DFT results

r²SCAN gives an O vacancy with added 2 H near the interface of orthorhombic Hf0.5Zr0.5O2(100) on amorphous Al2O3 (0.7 Å into the amorphous Al2O3 from interface 1) (remark: one site in one model; not checked against measurements) a binding energy (positive if bound) relative to 2 separate atoms of interstitial H 5.4 Å into the amorphous Al2O3 (Fermi level at the CBM of orthorhombic Hf0.5Zr0.5O2) of 1.54 eV.